First-principles data

hexagonal CaMg₄SnBi₂ (space group P6₃/mmc) was studied in derived from AMSET without the carriers' screening of phonons (r2SCAN's bands fitted to HSE06's, with spin-orbit coupling), and from the phonons' Boltzmann equation (r2SCAN), where its peak figure of merit with electrons at 900 K for the lattice scaled from 300 K equals 1.20.

hexagonal Ag₂PdO₃ (space group P6₃cm) was studied in derived from AMSET without the carriers' screening of phonons (r2SCAN's bands fitted to HSE06's, with spin-orbit coupling), and from the phonons' Boltzmann equation (r2SCAN), where its peak figure of merit with electrons at 900 K for the lattice scaled from 300 K equals 1.48.

rhombohedral Bi₆WO₁₂ (space group R-3) (temperature: 300) was studied in derived from AMSET without the carriers' screening of phonons (r2SCAN's bands fitted to HSE06's, with spin-orbit coupling), and from the phonons' Boltzmann equation (r2SCAN+rVV10), where its peak figure of merit with electrons at 900 K for the lattice scaled from 300 K equals 0.22.

monoclinic PbCu₂O₂ (space group C2/c) (temperature: 300) was studied in derived from AMSET without the carriers' screening of phonons (r2SCAN's bands fitted to HSE06's, with spin-orbit coupling), and from the phonons' Boltzmann equation (r2SCAN+U), where its peak figure of merit with electrons at 900 K for the lattice scaled from 300 K equals 0.43.